Computed values

GW (G0W0@r2SCAN) run on InAgTe2 [I-42m, tetragonal], +1% equibiaxial strain in (110), other strain components zero finished: theoretical minimum direct band gap = 1.840 eV; vs measured: unstrained InAgTe2 (I-42d): smallest direct gap 1.12 eV (300 K, absorption)
mTASK run on Cd3PBrI2 [Pm, monoclinic], uniaxially strained by +1.5% along [010] finished: theoretical minimum direct band gap = 2.962 eV